| formula | space group | system | functional | remark | result |
|---|---|---|---|---|---|
| Al3 Ir1 Ti1 | #156 | - | r²SCAN+rVV10+SOC | - | mean density of states in a window of roughly ±0.2 eV centred on EF 0.527 states/eV per atom |
| Ir3 Mg1 Ti2 | #123 | - | vdW-DF | - | mean density of states in a window of roughly ±0.2 eV centred on EF 0.593 states/eV per atom |
| Co1 I1 Te1 | #59 | at 2 GPa | r2SCAN | - | mean density of states in a window of roughly ±0.2 eV centred on EF 0.373 states/eV per atom |
| Au3 V1 | #123 | - | r²SCAN+rVV10 | not the ground state; doubtful | mean density of states in a window of roughly ±0.2 eV centred on EF 0.828 states/eV per atom; ⟨vF⟩ 4.075 10⁵ m/s |